silicon (001)-2x1 passivated with chlorine except at the sites involved, reaction F* + H* → HF(g) (recombinative desorption) at the two atoms of one dimer (Ge-F and Ge-H), simulation box cross-sectional area: 2.36 nm2 by r2SCAN+rVV10 (remark: this method missed its lab check on barriers) → activation barrier 1.75 eV, reverse barrier (from the adsorbed products) 0.35 eV
gas-phase dissociation Ti(NMe2)(OH)3 → Ti(OH)3 + NMe2 by CCSD(T)//ωB97X-D3(BJ) (remark: not checked against measurements) → bond dissociation energy at 0 K 3.22 eV
fluorinated wurtzite ZnO(10-10) slab, 11.9 F per nm², S atom (bonded to H and C, and to Zn of the surface) of intact adsorbed EtSH, areal coverage of 0.75 per square nanometer by PBEsol ΔSCF on r2SCAN+rVV10 geometries (remark: its lab check passed, but had no case like this; the surface is metastable, as it has a lower form; a bond of the surface opens) → core-level S 2p3/2 binding energy (from the vacuum level of the adsorbate-free surface, calibrated to one measured line) 170.73 eV
ion-pair process e⁻ + SiF₃(OAc)(g) → SiF₃⁻(g) + OAc⁺(g, rearranged) + e⁻ by CCSD(T)//ωB97X-D3(BJ) (remark: not checked against measurements) → thermochemical threshold energy at 0 K 10.76 eV
Ga-Zn-O in the amorphous phase (Ga:Zn at. ratio 2:1), Ga atom (bonded to 4 O; 3.03 Å from the defect) at interstitial H (charge -1; as H on metal; nearest metals Ga at 1.6 Å, Ga at 2.7 Å, Zn at 2.8 Å, Zn at 3.0 Å and Ga at 3.0 Å) by LAK on r2SCAN geometries (remark: such values missed their lab check; a learned potential made the glass; usually not the lowest form at this charge; includes a lasting rearrangement of the glass; the sign means little, as η is near 1) → quadrupole coupling C_Q of ⁷¹Ga 12.6 MHz
cubic GaAs, bismuth on the gallium site, minimum-energy configuration at every charge state by DD-r2SCAN → transition level above valence band (+2/+1) 0.24 eV, pressure coefficient of the transition level's height above the valence band (+2/+1) 5 meV/GPa, pressure coefficient of the transition level's depth below the conduction band (+2/+1) 108 meV/GPa
In-Ga-O in the amorphous phase (In:Ga at. ratio 2:1), O atom (bonded to 3 In and 1 Ga; 2.49 Å from the defect) at an O vacancy (charge +2; the missing O was bonded to 2 In and 1 Ga; nearest metals Ga at 2.0 Å, In at 2.2 Å, In at 2.6 Å, In at 3.0 Å and Ga at 3.4 Å) by DFT (r2SCAN) (remark: such values missed their lab check; a learned potential made the glass) → quadrupole coupling C_Q of ¹⁷O 2.78 MHz, field-gradient asymmetry η 0.72
SiH₃N(CH₃)₂* → N(CH₃)₂* + SiH₃* on Nb-precovered, Si-terminated NbSi₂(10-12) (16.9 Nb/nm²), slab area 1.53 × 10⁻¹⁴ cm² per cell by rev-vdW-DF2 (remark: this method missed its lab check on clean surfaces' barriers; the surface itself rearranges; the layer rearranges into a lower form than its reference; an adsorbed state may be short-lived; it may split as it lands; counts from the reactant's rearranged layer; the layer is metastable; only an estimate, as no saddle converged) → activation barrier from the adsorbed reactant 0.11 eV
an extra Rh atom in densified amorphous SiO2, Fermi level at mid-gap by HSE06 on r2SCAN geometries (remark: not checked against measurements; the glass is a bond-switching model) → most stable charge state 1 e
hydroxylated α-Al2O3(0001), with 15.3 bridging OH per nm², band of the antisymmetric N-C stretch of CH3 bonded to N (mixed with the bend of OH bonded to two Al; rock of CH3 bonded to N; one mode per cell) at the reacting site before the step O-H* + O-SiMe2(NMe2)* → (O)2SiMe2* + HNMe2 (earlier: SiMe2(NMe2)2 binds at O-H and loses NMe2 as HNMe2), 1.4 nm² cell by DFT (PBEsol) (remark: such values missed their lab check in r2SCAN+rVV10) → harmonic wavenumber 1199 cm-1
cubic ZnTe (F-43m, no. 216), magnesium on the zinc site, neutral point defects, number density 1·10²⁰ cm⁻³ by r2SCAN + T-matrix and Boltzmann transport (remark: this method missed its lab check; the change in the bonds probably reaches beyond the atoms calculated) → mean phonon-defect scattering rate (0.5 THz) 0.028 ns⁻¹, mean phonon-defect scattering rate (1 THz) 0.82 ns⁻¹, mean phonon-defect scattering rate (1.5 THz) 8.9 ns⁻¹, mean phonon-defect scattering rate (2 THz) 7.7 ns⁻¹
12.5 cat.% La-doped monoclinic (P21/c) HfO₂ with charge-compensating vacancies on 3.12% of the oxygen sites and the dopants filling consecutive cation planes perpendicular to the c axis of the polar phase, unstrained Hf₂₈La₄O₆₂ supercell by DFT (r2SCAN) (remark: not checked against measurements) → mean optical permittivity 4.50
gaseous Bi(SH)3, name: tris(sulfanyl)bismuth by binary-encounter-Bethe (BEB) theory on Hartree-Fock orbitals with an ωB97M-V threshold (remark: this method missed its lab check) → peak total electron-impact ionization cross section 16.6 Å²
H interstitial near the o-HfO₂(100)/a-SiO₂ interface, 2.8 Å from interface 2 in a-SiO₂, bonded to 1 O for q = +1 and to 1 Hf + 1 Si for q = -1 by DFT (r2SCAN) (remark: one site in one model; its depth differs with its charge; the same calculation in HSE06 missed its lab check) → transition level above valence band of orthorhombic HfO2 (+1/-1) 3.49 eV
aqueous-phase reaction of F⁻ with SiH₂(SiH₃)-SiH₃ (Si cluster model) that breaks the Si-Si bond, with 2 extra explicit water molecules and 1 M etchant, via an associative route by LC-ωPBE-D3(BJ)/SMD//B3LYP-D4 (remark: this method missed its lab check; the change with temperature is unreliable; rough, as its top isn't a saddle) → log10 of the Eyring rate per bond in s⁻¹ (80 °C, 1 mol/L of etchant) -4.1
zinc-blende InP (F-43m, no. 216), gallium on the phosphorus site, charge 0, spin 1, about C3v symmetry, nucleus: P with 4 In at 2.53 to 2.56 Å, 4.34 Å from the atom with the most spin, mean of 3 alike by DD-PBE0 on HSE06 geometries (remark: the ground state is unsure; the isotropic part lacks core polarization) → isotropic ³¹P hyperfine coupling a 7.40 MHz, axial ³¹P hyperfine coupling b (A∥ = a + 2b) 5.34 MHz